Calculated properties

| Compound | Symmetry | System | Functional | Result |
|---|---|---|---|---|
| beta-MnO2 | P42/mnm | neutral F interstitial, 24-atom cell | PBEsol | density of states within about 0.4 eV of the Fermi energy 0.318 states/eV per atom; total magnetization of the cell 0.010 Bohr magnetons; largest local magnetic moment (spin contribution) 2.199 Bohr magnetons |
| WMoN2 | Pmm2 | neutral W vacancy, 32-atom cell | PBE | density of states within about 0.4 eV of the Fermi energy 0.462 states/eV per atom |